First-principles data

BaSrCa2Ag2 (C2/m), 2 + 2 superlattice by r²SCAN → density of states within about 0.4 eV of the Fermi energy 0.857 states/eV per atom
Ta3W3Au2 (R32), 1 + 1 superlattice by LDA → density of states within about 0.4 eV of the Fermi energy 1.045 states/eV per atom
CsTmO2 (R-3m) by OFR2 → density of states within about 0.4 eV of the Fermi energy 0.781 states/eV per atom, degree of spin polarisation around EF -99.95 %, maximum site-projected spin moment 1.816 μB
Cu2TlInSe4 (I-4), 1/1 superlattice by MS-B86bl → density of states within about 0.4 eV of the Fermi energy 0.153 states/eV per atom
HfZrCuAgSn4 (Pm), 2 + 2 superlattice by GGA-PBEsol → density of states within about 0.4 eV of the Fermi energy 0.422 states/eV per atom
Hf4Au2AlIn (P4/nmm), 2/2 superlattice by GGA-PBEsol → density of states within about 0.4 eV of the Fermi energy 0.804 states/eV per atom
A15 Cr3Pt (Pm-3n) by r²SCAN → density of states within about 0.4 eV of the Fermi energy 1.288 states/eV per atom
Nb6AlSb (Pm-3), 1 + 1 superlattice by MS2 → density of states within about 0.4 eV of the Fermi energy 1.080 states/eV per atom